Simulation summary

With r²SCAN+rVV10, we obtain for C2H2AgClN2S2 [P2_12_12_1] an elastic modulus c44 of 13.2 GPa, an elastic modulus c55 of 11.7 GPa and an elastic modulus c66 of 1.5 GPa. Calculations on SrCo(SO4)2 [R-3] with r²SCAN+U yield an elastic modulus c15 of 1.1 GPa. With r²SCAN+rVV10, we obtain for C12H33F12N6NaO12Si2 [P-1] an elastic modulus c44 of 12.4 GPa, an elastic modulus c55 of 10.9 GPa, an elastic modulus c66 of 13.8 GPa, an elastic modulus c14 of -1.1 GPa, an elastic modulus c15 of -2.3 GPa and an elastic modulus c16 of 9.3 GPa. With r²SCAN+rVV10, we obtain for Nb3WS8 [R3m] an elastic modulus c11 of 197 GPa, an elastic modulus c12 of 71.2 GPa, an elastic modulus c13 of 10.5 GPa, an elastic modulus c33 of 49.7 GPa, an elastic modulus c44 of 13.1 GPa and an elastic modulus c14 of 3.1 GPa. With r²SCAN+rVV10, we obtain for MgAl2Te4 [I-42m] an elastic modulus c11 of 52.1 GPa, an elastic modulus c12 of 37.6 GPa, an elastic modulus c13 of 22.1 GPa, an elastic modulus c33 of 43.0 GPa, an elastic modulus c44 of 19.5 GPa and an elastic modulus c66 of 33.8 GPa. With r²SCAN+rVV10, we obtain for C10H14B2Cl4MnN2O4 [P-1] an elastic modulus c44 of 24.5 GPa, an elastic modulus c55 of 8.4 GPa, an elastic modulus c66 of 8.8 GPa, an elastic modulus c14 of -2.7 GPa, an elastic modulus c15 of -0.7 GPa and an elastic modulus c16 of 2.7 GPa. With DFT (r2SCAN), we obtain for YAg2SnS4 [P2/m] an elastic modulus c11 of 83.9 GPa, an elastic modulus c12 of 51.5 GPa, an elastic modulus c13 of 56.7 GPa, an elastic modulus c22 of 127 GPa, an elastic modulus c23 of 57.1 GPa and an elastic modulus c33 of 119 GPa. Calculations on Mo2SeS3 [P-6m2] with r²SCAN+rVV10 yield an elastic modulus c11 of 221 GPa, an elastic modulus c12 of 56.6 GPa, an elastic modulus c13 of 10.7 GPa, an elastic modulus c33 of 48.8 GPa and an elastic modulus c44 of 15.5 GPa. With DFT (r2SCAN), we obtain for TiNi4Ir [C2/m] an elastic modulus c11 of 377 GPa, an elastic modulus c12 of 181 GPa, an elastic modulus c13 of 138 GPa, an elastic modulus c22 of 376 GPa, an elastic modulus c23 of 143 GPa and an elastic modulus c33 of 426 GPa. Calculations on Ti5Co3 [P4/mmm] with DFT (r2SCAN) yield an elastic modulus c11 of 267 GPa, an elastic modulus c12 of 71.9 GPa, an elastic modulus c13 of 97.0 GPa, an elastic modulus c33 of 220 GPa, an elastic modulus c44 of 85.7 GPa and an elastic modulus c66 of 70.5 GPa. With r²SCAN+rVV10, we obtain for C34H22N6O14Zn4 [P-1] an elastic modulus c11 of 76.0 GPa, an elastic modulus c12 of 41.8 GPa, an elastic modulus c13 of 43.1 GPa, an elastic modulus c22 of 67.2 GPa, an elastic modulus c23 of 41.9 GPa and an elastic modulus c33 of 53.4 GPa. Calculations on Y3AlC3 [Pmma] with r²SCAN+rVV10 yield an elastic modulus c11 of 139 GPa, an elastic modulus c12 of 47.8 GPa, an elastic modulus c13 of 54.9 GPa, an elastic modulus c22 of 167 GPa, an elastic modulus c23 of 48.5 GPa and an elastic modulus c33 of 202 GPa.